Computed values

reaction Hf(CH3)2Cp2* → Hf(cyclo[CCHCHCHCH])(CH3)2(Cp)* + H* on Hf/N-terminated HfN(100)
functional: harmonic transition-state theory on r2SCAN+rVV10//rev-vdW-DF2
remark: the same calculation in rev-vdW-DF2 missed its lab check on barriers; an adsorbed state has a lower form, perhaps behind a barrier; the saddle has no imaginary mode on a rigid slab
log10 of the forward rate constant in s⁻¹ (200 °C): 8.0
log10 of the forward rate constant in s⁻¹ (300 °C): 8.6
log10 of the forward rate constant in s⁻¹ (400 °C): 9.0

gas-phase ligand-exchange reaction GaF3 + SiCl(CH3)3 → GaClF2 + SiF(CH3)3
functional: r2SCAN-D4//ωB97X-D3(BJ)
remark: not checked against measurements
activation enthalpy at 298 K (from separated reactants, singlet path): -38.5 kJ/mol